First-principles data

* Li2VF5 (space group C2/c): r2SCAN+U formation energy -3.20 eV/atom
* YPd2Si (space group Pnma): r2SCAN density ρ 7.81 g/cm³, ΔE vs. competing phases -12 meV atom⁻¹, E_coh 5.25 eV/atom, Fermi-level density of states 0.35 per eV per atom
* hexagonal Cs6S4Sc (space group #186): r2SCAN+rVV10 energy width ΔE of the transparent range above the lowest plasmon resonance 0.43 eV, width of the photon-energy interval showing hyperbolic behaviour 0.08 eV, chroma C* 9, lightness in CIE L*a*b* colour space 35, a* -1, color coordinate b* -8
* HgBeTe2 (space group I-42d): HSEsol theoretical minimum direct band gap 1.94 eV, theoretical Eg^SOC 1.62 eV, density ρ 7.12 g/cm³, ΔE vs. competing phases 18 meV atom⁻¹
* monoclinic INi2O6 (space group #5): r2SCAN+U incompressibility 145 GPa
* orthorhombic Ge3La3Rh2 (space group #63): r2SCAN, with independent particles extinction coefficient k of the film at 365 nm 2.31, film n at 365 nm 2.35
* Ba3(PO4)2 (space group R-3m): HSE06 theoretical minimum direct band gap 7.10 eV
* monoclinic CsIn5S8 (space group #12): HSE06 with spin-orbit coupling where it matters, at 300 K hole density-of-states effective mass (HSE06) 3.31 mₑ
* Y3C2 (space group P-3m1): r2SCAN+rVV10 density ρ 4.60 g/cm³, ΔE vs. competing phases 13 meV atom⁻¹, E_coh 6.12 eV/atom, Fermi-level density of states 0.35 per eV per atom
* tetragonal MnSe4SnTl2 (space group #121): r2SCAN+rVV10 (remark: without LO-TO splitting) ω_max(Γ) 252 cm^-1
* Gd2HgO4 (space group C2/m): r2SCAN volume per atom 15.5 Å3/atom
* monoclinic Bi5NaO18Ta4 (space group #8): r2SCAN formation energy -2.31 eV/atom
* BaGaIO6 (space group P312): HSE06 magnetic moment per atom 0.00 μ_B/atom
* vaterite-type BErO3 (space group #15): r2SCANh low-frequency dielectric constant 11.3
* rhombohedral NSY2 (space group #166): HSE06 (remark: without scattering by electrons; metallic, and in good metals electrons carry most of the heat; the lattice part leaves out scattering by electrons, so may be too high) a-axis lattice thermal conductivity at room temperature (BTE, HSE06) 17.49 W/m·K, lattice thermal conductivity along the b axis at room temperature from the Boltzmann transport equation with HSE06 17.49 W/m·K, HSE06 lattice thermal conductivity κ_lat in the c direction at room temperature from the phonon Boltzmann equation 17.43 W/m·K, isotopically pure mean κL at room temperature (HSE06, BTE) 17.55 W/m·K, HSE06 BTE lattice thermal conductivity κL in the best-conducting direction at room temperature 17.49 W/m·K
* HfVO4 (space group P2/c): r2SCANh (remark: the magnetic order is undecided) maximum on-site magnetic moment 0.77 Bohr magnetons, Js 0.00 T, energy of the lowest non-ferromagnetic order relative to the ferromagnetic state -1 meV per magnetic atom
* KNaGeO3 (space group Pna21): HSE06 theoretical VBM–CBM gap 5.01 eV
* triclinic AsCdGePSn (space group #1): r2SCAN incompressibility 60 GPa
* cubic K2O3Sn2: HSEsol theoretical VBM–CBM gap 1.71 eV
* calcite-type BO3V: Boltzmann equation in the hybrid HSE06 relative coherence contribution to the lattice thermal conductivity at room temperature (BTE, HSE06) 0.83 %, HSE06-BTE average phonon linewidth normalized by frequency at room temperature 0.57 %
* (101) orthorhombic BiCsHg3 surface (space group #63): r2SCAN+rVV10 vacuum work function 3.44 eV
* triple perovskite Ba3CoO9Ta2: r2SCAN+U (remark: without scattering by spins) κph,a (300 K, r2SCAN+U BTE) 5.87 W/m·K, κ_lat,b (300 K, BTE, r²SCAN+U) 5.87 W/m·K, c-axis lattice thermal conductivity at room temperature from the Boltzmann transport equation with r2SCAN+U 4.86 W/m·K, r2SCAN+U Boltzmann-transport lattice thermal conductivity κl along the highest-κ direction at room temperature 5.87 W/m·K, average lattice thermal conductivity of the isotopically pure crystal at room temperature (BTE, r2SCAN+U) 5.55 W/m·K
* cubic AcGaO3 (space group #221): r2SCAN modulus of rigidity (G) 113 GPa, Young modulus 283 GPa
* tetragonal CuHgS2 (space group #122): HSE06 formation energy -0.12 eV/atom
* orthorhombic LaTe3Y (space group #63): ensemble Monte Carlo (on r2SCAN's valleys corrected by HSE06) (remark: still rising where the simulation ends) peak drift velocity vp of electrons 0.797 10⁷ cm/s
* (131) monoclinic Sr2Te6Y3 surface (space group #12): r2SCAN+rVV10 vacuum work function 3.06 eV
* orthorhombic BiGaSn (space group #62): r2SCAN+rVV10 magnetic moment per atom 0.00 μ_B/atom
* Bi5Fe2O12 (space group C2/m): r2SCAN volume per atom 13.7 Å3/atom
* BaSr4O5 (space group C2/m): PBEsol, with the gap widened to HSE06's optical dielectric constant ε∞ with the gap opened to match HSE06 3.5, static permittivity εs (HSE06-corrected band gap) 28.1
* (10-10) trigonal CaGe4O9 surface (space group #150): r2SCAN (remark: perhaps lowered by a distortion) E_surf 1.00 J/m2
* Ta3Mo5 (space group Immm): anisotropic Eliashberg theory in r2SCAN Tc (anisotropic Eliashberg, r2SCAN) 0.0 K
* trigonal CuIr2 (space group #164): r2SCAN incompressibility 292 GPa